## AuCu3Pd2 in Cmmm, No. 65
r2SCAN results
absolute value of eQV_zz/h at the gold nucleus: 161 MHz
highest ν_NQR(Au): 80.6 MHz

## LiMgPtSb in F-43m
r2SCAN results
energy of the lowest plasmon mode: 16.08 eV

## AuYBaTe3 in P2_1/m, No. 11, Mössbauer signal from 197Au nuclei
r2SCAN+rVV10 results
gold quadrupole splitting Δ: 0.40 mm/s
Vzz at the Au nucleus: 3.43 ×10²¹ V/m²
EFG asymmetry parameter η at the Au site: 0.74

## BaTiO3 in Amm2, Al on Ti's site, in the growth that favours it most
r2SCAN with HSE06 band edges results
remark: further charges may be stable; By its imaginary polar vibration the perfect crystal would distort at 0 K, and these numbers are for the undistorted form
energy of defect formation with the Fermi level at the gap centre: 0.55 eV

## Ca2InN2 in C2/m
r2SCAN results
closest In–N contact distance: 2.14 angstrom
closest Ca–N contact distance: 2.36 angstrom

## Ca8IrIn2 in C2/m
r2SCAN results
Vzz at the Ir nucleus: -12.5 ×10²¹ V/m²
EFG asymmetry parameter η at the Ir site: 0.72
absolute value of eQV_zz/h at the iridium nucleus: 247 MHz
highest ν_NQR(Ir): 134 MHz

## Ag3AuZn4 in I4/mmm
r2SCAN results
Vzz at the Au nucleus: 4.24 ×10²¹ V/m²
EFG asymmetry parameter η at the Au site: 0.00
absolute value of eQV_zz/h at the gold nucleus: 56.1 MHz
highest ν_NQR(Au): 28.1 MHz

## MgAl0.5V1.5O4 in I4_1/a, No. 88, random substitutional alloy
r2SCAN+U results
total spin moment per atom: 0.00 Bohr magnetons per atom
relative volume of mixing ΔV_mix/V_Vegard: 0.1 %

## I-4 BPO4 (100)/C2/m BiSe2 (10-1)
r2SCAN+rVV10 with HSE06 band edges results
valence band offset (BPO4 relative to BiSe2): -6.30 eV
conduction band offset (BPO4 relative to BiSe2): 2.64 eV

## La3PN in P2_1/m, No. 11
r2SCAN+rVV10 results
magnetic moment: 0.00 Bohr magnetons per atom

## Sr7Ca2 in P-31m
r2SCAN results
cohesive energy: 1.88 eV per atom
total DOS at the Fermi energy: 0.40 per eV per atom
bare electronic specific heat coefficient γ: 8.55 mJ/(mol K²)
ρ_calc: 2.37 g/cm3

## Al3PtPd2Zr3 in P-62m, No. 189
r2SCAN results
Vzz at the Pt nucleus: 19.4 ×10²¹ V/m²
EFG asymmetry parameter η at the Pt site: 0.00